Computed values

r2SCAN+rVV10 with HSE06 band edges predicts that Cu(111) deposited on HfO2(101) (tetragonal zirconia structure) has a ΦBn of 2.35 eV.